the reaction Rh(C2H4)2(acac)* → Rh(C2H4)(acac)* + C2H4* on Rh(111) precovered with 23.5 B per nm² (1.57 nm² cell, acac: acetylacetonate) was studied in r2SCAN+rVV10//rev-vdW-DF2 (remark: the same calculation in rev-vdW-DF2 missed its lab check on clean surfaces' barriers; the layer has a lower arrangement that the search missed; the surface itself rearranges; the search may have missed a lower arrangement of the layer; the slab's lower magnetic state isn't used), where its E_TS − E(gas-phase reactant) equals -1.85 eV.

the reaction AlH3(N(CH3)3)* → AlH2(N(CH3)3)* + H* on Al/Ni-terminated NiAl(110) precovered with 3.0 (EtCp) per nm² (slab area 1.64 × 10⁻¹⁴ cm² per cell) was studied in optB88-vdW//rev-vdW-DF2 (remark: the same calculation in rev-vdW-DF2 missed its lab check on clean surfaces' barriers; any barrier to entering the layer is left out), where its E_TS − E(gas-phase reactant) equals -1.04 eV.

the dissociation of adsorbed HCOOH into adsorbed HCOO and H on CH2CHCHCH2-precovered Mo(110) (1.8 CH2CHCHCH2 per nm²) (slab area 1.12 × 10⁻¹⁴ cm² per cell) was studied in optB88-vdW//rev-vdW-DF2 (remark: the same calculation in rev-vdW-DF2 missed its lab check on clean surfaces' barriers; the layer has a lower arrangement that the search missed; any barrier to entering the layer is left out), where its E_TS − E(gas-phase reactant) equals -1.10 eV.

Within RPBE//rev-vdW-DF2, the reaction Ti(CH3)2Cp2* → Ti(CH3)2(Cp)* + (Cp)* on Si-terminated C54-TiSi2(111) precovered with 13.2 H per nm² (slab area 1.82 × 10⁻¹⁴ cm² per cell) (remark: the layer has a lower arrangement that the search missed; the surface itself rearranges; counts from the reactant's rearranged layer; the top may be too high, as its layer is in a higher form than the reactant's; the search may have missed a lower arrangement of the layer; may include a further rebuilding of the surface; a lower path may have been missed) is found to have an E_TS − E(gas-phase reactant) of 2.62 eV.

Within RPBE//rev-vdW-DF2, the reaction Sc(N(CH3)2)3* → Sc(N(CH3)2)2* + N(CH3)2* on Al/Sc-terminated Al3Sc(111) precovered with 10.3 H per nm² (slab area 2.03 × 10⁻¹⁴ cm² per cell) is found to have an E_TS − E(gas-phase reactant) of 0.88 eV and a transition-state destabilisation relative to the clean surface, both energies referenced to the gas (positive = less stable) of 1.14 eV.

the reaction N2H4* → NH2NH* + H* on Ru(0001) precovered with 1.3 hfac per nm² (1.59 nm² cell, hfac: hexafluoroacetylacetonate) was studied in optB88-vdW//rev-vdW-DF2 (remark: the same calculation in rev-vdW-DF2 missed its lab check on clean surfaces' barriers; any barrier to entering the layer is left out), where its E_TS − E(gas-phase reactant) equals -1.25 eV.

the reaction AlH3(N(CH3)3)* → AlH2(N(CH3)3)* + H* on Ir(111) precovered with 1.9 hfac per nm² (1.61 nm² cell, hfac: hexafluoroacetylacetonate) was studied in rev-vdW-DF2 (remark: this method missed its lab check on clean surfaces' barriers), where its E_TS − E(gas-phase reactant) equals -4.74 eV.

the reaction AlH3(N(CH3)3)* → AlH2(N(CH3)3)* + H* on Al/Ir-terminated IrAl(110) precovered with 9.8 F per nm² (1.02 nm² cell) was studied in RPBE//rev-vdW-DF2 (remark: the layer has a lower arrangement that the search missed; the surface itself rearranges; counts from the reactant's rearranged layer; the top may be too high, as its layer is in a higher form than the reactant's; the search may have missed a lower arrangement of the layer; may include a further rebuilding of the surface), where its E_TS − E(gas-phase reactant) equals -3.38 eV.

the reaction Cu(dmap)2* → Cu(CH3N(CH2)CH2CH(CH3)O)(dmap)* + H* on Al/Cu-terminated θ-CuAl2(101) (dmap: 1-dimethylamino-2-propoxide) was studied in rev-vdW-DF2 (remark: this method missed its lab check; it probably has a faster way to split), where its E_TS − E(gas-phase reactant) equals -2.10 eV.

Within r2SCAN+rVV10//rev-vdW-DF2, the reaction AlI3* → AlI2* + I* on Al-terminated Al3Ti(110) precovered with 17.9 Ti per nm² (1.4 nm² cell) (remark: the same calculation in rev-vdW-DF2 missed its lab check on clean surfaces' barriers; the surface itself rearranges; the program warned about an electronic state; the saddle is mainly another motion than the bond's breaking; further bonds break past the saddle) is found to have an E_TS − E(gas-phase reactant) of -4.26 eV.

the SiH3N(CH3)2* → SiH2N(CH3)2* + H* step on Si-terminated t-WSi2(112) at a CO precoverage of 9.6 nm⁻² (slab area 1.24 × 10⁻¹⁴ cm² per cell) was studied in RPBE//rev-vdW-DF2 (remark: the layer has a lower arrangement that the search missed; the barrier may be far too high, as the path may not begin at the reactant's lowest pose; the saddle has no imaginary mode on a rigid slab; the surface itself rearranges; counts from the reactant's rearranged layer; the search may have missed a lower arrangement of the layer; may include a further rebuilding of the surface; the layer is metastable; any barrier to entering the layer is left out), where its E_TS − E(gas-phase reactant) equals 0.96 eV.

Within RPBE//rev-vdW-DF2, the reaction Al(CH3)2Cl* → Al(CH3)Cl* + CH3* on Al-terminated γ-TiAl(110) precovered with 8.8 Cl per nm² (slab area 1.37 × 10⁻¹⁴ cm² per cell) (remark: the layer has a lower arrangement that the search missed; the barrier may be far too high, as the path may not begin at the reactant's lowest pose; the saddle has no imaginary mode on a rigid slab; the surface itself rearranges; counts from the reactant's rearranged layer; the top may be too high, as its layer is in a higher form than the reactant's; the search may have missed a lower arrangement of the layer; may include a further rebuilding of the surface; the layer is metastable; the saddle is mainly another motion than the bond's breaking) is found to have an E_TS − E(gas-phase reactant) of 3.59 eV.

the reaction Hf(CH3)2Cp2* → Hf(CH3)Cp2* + CH3* on Hf/N-terminated HfN(100) was studied in RPBE//rev-vdW-DF2, where its E_TS − E(gas-phase reactant) equals 1.33 eV.

Within RPBE//rev-vdW-DF2, PtF6* → PtF5* + F* on Si-terminated PtSi(011) (b < a < c) with 2.5 H nm⁻² preadsorbed (slab area 1.58 × 10⁻¹⁴ cm² per cell) (remark: any barrier to entering the layer is left out; further bonds break past the saddle) is found to have an E_TS − E(gas-phase reactant) of -5.58 eV.

CoH(PF3)4* dissociation into Co(PF3)4* and H* on Si-terminated CoSi2(111) with 6.1 preadsorbed Co atoms per nm² (slab area 1.49 × 10⁻¹⁴ cm² per cell) was studied in optB88-vdW//rev-vdW-DF2 (remark: the same calculation in rev-vdW-DF2 missed its lab check on clean surfaces' barriers; the barrier may be far too high, as the path may not begin at the reactant's lowest pose; the program warned about an electronic state; only an estimate, as no saddle converged), where its E_TS − E(gas-phase reactant) equals -0.79 eV.

Within rev-vdW-DF2, the reaction Co(Me-amd)2* → Co(Me-amd)* + Me-amd* on Co/Si-terminated CoSi(100) precovered with 14.1 Si per nm² (1.56 nm² cell, Me-amd: N,N'-dimethylacetamidinate) (remark: this method missed its lab check on clean surfaces' barriers; the barrier may be far too high, as the path may not begin at the reactant's lowest pose; the surface itself rearranges; the saddle is mainly another motion than the bond's breaking; DFT didn't follow the whole path) is found to have an E_TS − E(gas-phase reactant) of -2.84 eV.